* imiterite (Ag2HgS2), (010)-oriented surface, 7.9 Å film: PBEsol ionization energy 5.18 eV
* titanium oxybromide (#59), chlorine incorporated on the bromine sublattice (ClBr), 1 in 8: rVV10 (remark: doubtful: the average over energy may be far from the value at the Fermi level itself, and can even change the other way) DOS near EF (about ±0.4 eV) 0.565 states/eV per atom
* Ba4Cu3O6Se (#229): HISS+SOC DOS near EF (about ±0.4 eV) 0.130 states/eV per atom
* pyrochlore La2Ir2O7: vdW-DF-C09 DOS near EF (about ±0.4 eV) 0.413 states/eV per atom
* Ga2Ti2O7 (#14), (010)-oriented surface, 4.9 Å film: r2SCAN conduction band minimum below the vacuum level 4.09 eV
* CaPS3 (#12): LDA volume per atom 22.7 Å3/atom
* Sc12TiIn3 (#123), neutral titanium on the scandium site (TiSc) (site 3 of 5), 32-atom cell, from the pure elements: r2SCAN formation enthalpy 0.61 eV
* AlB2N2P (#119), (100)-oriented surface, 8.9 Å film: HISS computed lowest direct bandgap 2.259 eV
* CaMnNiP2 (#119), (100)-oriented surface, 7.5 Å film: PBEsol net magnetic moment μ 0.30 μ_B/atom
* YLF (#88), neutral lithium on the yttrium site (LiY), 24-atom cell, from the pure elements: SevenNet-0+D3(BJ) (machine-learned potential) (remark: doubtful: the cell, or its vacuum, may be too small for this result) formation enthalpy 12.35 eV
* InGa6Sb7 (Cm), neutral Ga vacancy (site 4 of 6), 42-atom cell: r2SCAN mean radial shift ⟨Δr⟩ of the defect's first neighbours (negative if inward) -0.248 Å, greatest distance moved by any host atom 0.344 Å
* Zr2WTiTe8 (C2/m): optB86b-vdW computed E_gap 0.00 eV
* K4AgAuP2 (#12), neutral vacancy on the phosphorus sublattice (VP), 32-atom cell, from the pure elements: optB86b-vdW (remark: doubtful: it includes the strain energy of another functional's geometry) formation enthalpy 2.85 eV
* Pt3Al (#140), palladium incorporated on the aluminum sublattice (PdAl), 12.5% Pd: r²SCAN+SOC DOS near EF (about ±0.4 eV) 0.718 states/eV per atom
* Fe2CoGa (P4/mmm), neutral Fe vacancy, 32-atom cell, from the pure elements: PET-OMat-S (machine-learned potential) formation enthalpy 1.44 eV
* SrRuPb2O6 (#14), (001)-oriented surface, 8.3 Å film: r2SCAN DOS near EF (about ±0.2 eV) 0.294 states/eV per atom, spin polarization near the Fermi level -10.16 %, maximum local spin moment 0.740 μB